Calculated properties

TASK run on O dangling bond (one Hf back-bond) near the a-HfO2/1L-WSe2 interface, within non-crystalline HfO2, 1.3 Å from interface no. 1 (remark: one site in one model; one charge is only metastable; the same calculation in HSE06 missed its lab check) finished: trap level Et(+1/-1) measured from EV of the WSe2 monolayer = -0.11 eV, trap level Et(0/-1) measured from EV of the WSe2 monolayer = -0.43 eV